Computed values

- zinc metagermanate (Pmma): DFT-r2SCAN mean atoms-in-molecules (AIM) charge on Zn 1.40 e, mean atoms-in-molecules (AIM) charge on Ge 2.46 e, mean atoms-in-molecules (AIM) charge on O -1.28 e